DFT results

formula & space group & system & method & remark & EA [eV] \\
\hline
AgCuAl2Se4 & I-42m & (100) surface, 14.0 Å film & PBEsol & - & 5.07 \\
SrTe$_3$ & P$\bar{4}$2$_1$m, #113 & (100) surface, 3.9 Å thick & r2SCAN & - & 3.76 \\
ordered Sn$_{0.5}$Ge$_{0.25}$Si$_{0.25}$ & I$\bar{4}$2d, #122 & (110) surface, 4.3 Å layer with hydrogen surface passivation & PBEsol+D3(BJ) & - & 3.22 \\
Hf$_3$S$_3$Se$_2$Te & - & two-dimensional (2D) nanosheet & PBEsol & - & 4.94 \\
In4P3As & P3m1 & (11-20) surface, 10.5 Å film & PBEsol & - & 4.06 \\
Sc$_2$V$_2$O$_7$ & C2/m, #12 & (010) surface, 4.4 Å thick & r2SCAN+SOC & - & 2.67 \\
FeSbSe & P21/c & (100) surface, 11.3 Å film & SCAN+rVV10 & - & 4.71 \\
LaHCl$_2$ & R3m, #160 & two-dimensional (2D) nanosheet, 2 layers thick & HISS+SOC & - & 2.50 \\
Cd$_2$SPo & I$\bar{4}$2d, #122 & (110) surface, 6.7 Å thick & optB88-vdW & - & 3.92 \\
Zr$_2$N$_2$O & I4/mmm, #139 & (100) surface, 10.0 Å thick & HSE06 & - & 2.13 \\
La2NSeF & C2/m & (110) surface, 3.8 Å film & r2SCAN & doubtful: the cells may differ in a second way, such as a distortion that only some of them made, so their differences needn't come from the stated change & 1.63 \\
ordered AlP$_{0.25}$As$_{0.25}$Sb$_{0.5}$ & Cm, #8 & (010) surface, 8.3 Å thick & HSE06 & - & 4.02 \\